First-principles data

Crystal & Space group & Case & experiment & Method & Remark & Result \\
\hline
intermetallic TaMo$_5$Rh$_2$ & P-4m2, #115 & - & - & MACE-MPA-0 (machine-learned potential) & - & min. optical phonon freq. at Γ (imag. as negative) 67.88 cm^-1 \\
Li3SeO4F & P-43m & - & - & WC & - & formation enthalpy -1.7 eV per atom \\
AgCuMgSnTe$_4$ & I-4, #82 & +2% strain applied along the [001] axis & - & MACE-MPA-0 (machine-learned potential) & - & E$_{strain}$ 0.883 meV atom⁻¹; uniaxial stress (+ tensile, − compressive) 0.446 GPa \\
intermetallic Hf$_4$RuCo & I422, #97 & - & - & PET-OMat-S (machine-learned potential) & - & bulk modulus 127 GPa \\
Na$_2$PbGeSe$_4$ & Cm, #8 & - & - & PBEsol & - & min. optical phonon freq. at Γ (imag. as negative) 35.48 cm^-1 \\
Si$_7$C & Pmm2, #25 & -1.6% strain applied along the [100] axis & - & MEAM (force field) & - & cell volume per atom 17 Å3/atom \\
rock-salt cadmium monosulfide & Fm-3m, #225 & +4.5% strain applied along the [001] axis & unstrained CdS (P63mc): band gap 2.45 eV (298 K) & PBEsol & - & calculated band gap 0.0 eV \\
SrLaZn3In & P3m1 & - & - & HSE06 & - & formation enthalpy -0.4 eV per atom \\
Mg3Se2Te & I-4m2 & - & - & SCAN & - & m$_h$* (harmonic average over directions) 0.769 m0 \\
Pb$_2$SnSSe$_2$ & P-3m1, #164 & (10-10)-plane biaxial strain: +2%, cell clamped out of plane & - & BEEF-vdW & without LO-TO splitting & highest Γ-point phonon frequency 185 cm^-1 \\
Hf$_4$SnC$_2$Se & P-6m2, #187 & - & - & MACE-MPA-0 (machine-learned potential) & without LO-TO splitting & highest Γ-point phonon frequency 454 cm^-1 \\
LiCa2AgF6 & R3 & - & - & PET-MAD-S 1.6 (machine-learned potential) & without LO-TO splitting & highest Γ-point phonon frequency 417 cm^-1 \\